Compound	Case	Method	Remark	Frenkel-Kontorova shear soliton energy [eV/nm]	FK-model line energy of a tensile stacking boundary [eV/nm]	FK-model width of a tensile domain boundary [nm]
a parallel bilayer of InSe sliding from AbbA BccB to AbbA CaaC stacking	under a vertical pressure of 8 GPa, sites lettered from the bottom, anions in capitals	r2SCAN+rVV10	not checked against measurements	1.454	2.444	2.52
an antiparallel bilayer of SnSe2 sliding from AbC AcB to AbC BaC stacking	at +4% biaxial strain, sites lettered from the bottom, anions in capitals	rev-vdW-DF2	not checked against measurements; sensitive to the choice of valence shells	0.816	1.286	3.60
R-stacked bilayer WSe2 sliding from the AbA BcB to the AbA CaC configuration	at -1% biaxial strain, sites lettered from the bottom, anions in capitals	LDA	not checked against measurements	1.075	1.671	6.30
R-type 2L-BN in a sliding-induced stacking transition from Ab Bc to Ab Ca	at +2% biaxial strain, sites lettered from the bottom, anions in capitals	LDA	not checked against measurements	0.763	1.192	9.79
antiparallel bilayer ZrSe2 sliding from AbC AcB to AbC BaC stacking	at -2% biaxial strain, sites lettered from the bottom, anions in capitals	optB86b-vdW	not checked against measurements; rough, as the gap is nearly or fully closed; sensitive to the choice of valence shells	0.625	1.005	7.12
R-stacked bilayer MoSe2 sliding from the AbA BcB to the AbA CaC configuration	under a vertical pressure of 1 GPa, sites lettered from the bottom, anions in capitals	LDA	not checked against measurements	1.230	1.956	4.67
R-stacked bilayer WS2 sliding from the AbA BcB to the AbA CaC configuration	under a vertical pressure of 0.5 GPa, sites lettered from the bottom, anions in capitals	LDA	not checked against measurements	1.213	1.921	5.67
antiparallel bilayer HfSe2 sliding from AbC AcB to AbC BaC stacking	at +4% biaxial strain, sites lettered from the bottom, anions in capitals	optB86b-vdW	not checked against measurements; sensitive to the choice of valence shells	0.620	0.926	6.41